DFT results

Formula	Space group	System	Method	Remark	Result	experiment
Cd$_3$Mg$_2$O$_5$	I4/mmm, #139	-	SCAN	doubtful: it includes the strain energy of another functional's geometry	enthalpy of formation -1.86 eV atom⁻¹	-
ScGeSe3	R-3	-	LDA	-	highest Γ-point phonon frequency of the simulation cell 323.0 cm^-1	-
BaSrTe$_2$	R3m, #160	-	PET-MAD-S 1.6 (machine-learned potential)	-	bulk modulus B$_0$ 32 GPa	-
Cs2AcLaSeS3	Pm	-	r²SCAN	-	static dielectric constant κ 12.0	-
CuGa$_2$V	P4/mmm, #123	-	HSE06	-	bulk modulus B$_0$ 145 GPa	-
Mg$_2$SeTe	I$\bar{4}$2d, #122	-	PBEsol	-	frequency of the lowest Γ-point optical mode (negative values denote imaginary frequencies) 58.55 cm^-1; average electronic part of the relative permittivity 5.273; n$_{avg}$ (long-wavelength limit, mean over directions) 2.296; signed birefringence (n$_ε$ − n$_ω$) 0.004	-
AlGaN$_2$	Cm, #8	+1.5% uniaxial deformation along [100]	PBEsol	-	static dielectric constant κ 9.6	-
Pb$_3$Se$_4$Sn	R$\bar{3}$m, #166	-2% biaxial strain parallel to (0001)	r²SCAN	without LO-TO splitting	highest optical phonon frequency at Γ 162 cm^-1	-
Ba$_2$SrTe$_3$	P$\bar{3}$m1, #164	-	r²SCAN	-	enthalpy of formation -2.09 eV atom⁻¹	-
BaO$_3$Pb$_2$	Immm, #71	-	PBEsol	-	directional harmonic mean hole mass ⟨1/m$_h$*⟩⁻¹ 0.349 mₑ	-
Mn3Pb	Fm-3m	-	PBEsol	not the ground state	frequency of the lowest Γ-point optical mode (negative values denote imaginary frequencies) 156.2 cm^-1	-
ZrNi2Cu3	P6/mmm	-	LDA	-	average DOS within approximately ±0.2 eV of the Fermi level 0.561 states/eV per atom	-
HfZrAuZn	P4mm	-	LDA	-	average DOS within approximately ±0.2 eV of the Fermi level 0.916 states/eV per atom; mean Fermi velocity ⟨v$_F$⟩ 2.532 10⁵ m/s	-
Al$_2$CHf$_4$N	P$\bar{3}$m1, #164	-	HSE06	doubtful: it includes the strain energy of another functional's geometry	enthalpy of formation -0.96 eV atom⁻¹	-
Ag$_2$S$_2$Sr	P$\bar{3}$m1, #164	-	HSE12s	-	calculated minimum direct band gap 1.974 eV	-
In$_4$N$_2$PSb	P$\bar{4}$m2, #115	-	LDA	-	enthalpy of formation 0.05 eV atom⁻¹	-
NaAgMgSnS4	I-4	-	r²SCAN	without LO-TO splitting	highest optical phonon frequency at Γ 347 cm^-1	-
Ag$_3$Co$_4$Ti	I4/mmm, #139	-	PBEsol	doubtful	volume per atom 13.3 Å3/atom	-
Al$_2$RuY	Cmcm, #63	in the unit cell of YCoAl$_2$	HSE12s	-	average DOS within approximately ±0.2 eV of the Fermi level 0.542 states/eV per atom	-
AsGa$_2$Sb	Cm, #8	-1.5% uniaxial deformation along [100]	r²SCAN	-	E$_{strain}$ 2.129 meV atom⁻¹; uniaxial tensile stress (negative in compression) -1.778 GPa	-
CdHg3Te4	P-4m2	on the lattice of MgHg3Te4	PBEsol	without LO-TO splitting	highest optical phonon frequency at Γ 148 cm^-1	-
Y4BNS2	P2/m, no. 10	-	PET-OMat-S (machine-learned potential)	-	bulk modulus B$_0$ 98 GPa	-
Mg$_2$O$_8$PbSnZn$_2$	C2/m, #12	in the unit cell of Mg$_2$Zn$_2$SnGeO$_8$	r²SCAN	without LO-TO splitting	highest optical phonon frequency at Γ 700 cm^-1	-
NbNi	P4/nmm	-	r²SCAN	-	average DOS within approximately ±0.2 eV of the Fermi level 0.677 states/eV per atom; mean Fermi velocity ⟨v$_F$⟩ 3.685 10⁵ m/s	-
HfTiNi2Si8	P2/m	-	r²SCAN	-	calculated energy gap 0.00 eV	-
Au$_4$RhRu$_3$	C222, #21	-	PBEsol+SOC	-	average DOS within approximately ±0.4 eV of the Fermi level 1.185 states/eV per atom; mixing energy relative to RhAu and RuAu in the I41/amd structure 6.384 meV atom⁻¹	-
Al$_2$FeIr$_2$PdTi$_2$	P$\bar{4}$m2, #115	+1% biaxial strain parallel to (001)	HSE12s	doubtful	E$_{strain}$ 1.833 meV atom⁻¹; average in-plane stress (tensile positive) 1.391 GPa	-
GaInSTe	P$\bar{3}$m1, #164	-	r2SCAN+D3(BJ)	-	frequency of the lowest Γ-point optical mode (negative values denote imaginary frequencies) 19.66 cm^-1	-
Te$_2$Ti	I4/mmm, #139	-	rVV10	-	theoretical density 6.379 g cm⁻³; nearest-neighbor distance averaged over all atoms 2.923 Å; a-axis lattice constant 4.243 Å; unit-cell edge length c 17.53 Å; average Ti-site bond length (5 nearest neighbors) 3.048 Å	Te2Ti (P-3m1): density 6.28 g/cm³
Al$_5$AsN$_2$P$_2$	I$\bar{4}$m2, #119	under 3 GPa pressure	r²SCAN	doubtful: two programs disagree under PBEsol	signed birefringence (n$_ε$ − n$_ω$) 0.094	-
AsCsZn	P4/nmm, #129	-	PET-OMAD-S (machine-learned potential)	-	C44 23.22 GPa; VRH Poisson's ratio 0.192; longitudinal sound velocity v$_l$ (polycrystalline) 3.079 km/s; speed of sound (shear waves, polycrystal) 1.902 km/s; elastic Debye temperature θ$_D$ 207.3 K	-
AgOTe	P1, #1	-3% (001) biaxial strain, out-of-plane dimension fixed	HSE12	-	calculated minimum direct band gap 1.847 eV	-